{"formula": "Rh5Hf2P", "sg": "Pbam", "xc": "r²SCAN", "interband ε2 at 3 eV": 18, "interband ε2 at 5 eV": 16}
{"formula": "Au6AgPd", "sg": "Amm2", "xc": "r²SCAN", "interband ε2 at 0.5 eV": 44, "interband ε2 at 0.75 eV": 13, "interband ε2 at 1 eV": 8.2, "interband ε2 at 1.25 eV": 9.3, "interband ε2 at 1.5 eV": 11, "interband ε2 at 2 eV": 9.3}
{"formula": "ordered Zr0.5Ti0.5Bi2", "sg": "I422", "xc": "r2SCAN+rVV10", "interband ε2 at 3 eV": 26, "interband ε2 at 5 eV": 9.6}
{"formula": "Pt4Sr3As4", "sg": "Pmmm", "xc": "r²SCAN", "interband ε2 at 3 eV": 8.5, "interband ε2 at 5 eV": 7.0}